First-principles data

## amorphous In-Zn oxide (In:Zn = 1:1), O atom (bonded to 3 In and 1 Zn; 3.99 Å from the defect) at interstitial H (charge -1; as H on metal; nearest metals In at 1.9 Å, In at 2.0 Å, In at 2.6 Å, In at 3.2 Å and In at 3.5 Å)
HSE06 on r²SCAN geometries results
remark: such values missed their lab check; a learned potential made the glass; usually not the lowest form at this charge
electric quadrupole coupling constant C_Q of the O-17 nucleus: -2.47 MHz